Q: What does HSE give for a vacancy of W beside O on Se's site in free-standing monolayer 2H-WSe2 (remark: not checked against measurements)?
A: The formation energy when neutral (from O2 gas, bcc W and solid Se) is 4.22 eV.